Formula, Space group, Method, Shear modulus [GPa], Young's modulus [GPa], Poisson ratio, Density [g/cm³], Hydrostatic bulk modulus [GPa], Universal anisotropy index
Lu₅Re₂C₇, Cmmm, r2SCAN meta-GGA, 112, 277, 0.24, 11.9, 177, 0.59
La3Fe2O10, C2/m, r2SCAN+U, 46.6, 124, 0.33, 5.94, 122, 1.3
CuAu₃, Pm-3m, r2SCAN meta-GGA, 27.9, 79.0, 0.41, 16.9, 154, 0.75
MgCu₄Si₂, R-3m, r2SCAN meta-GGA, 37.6, 100, 0.34, 5.75, 96.2, 4.4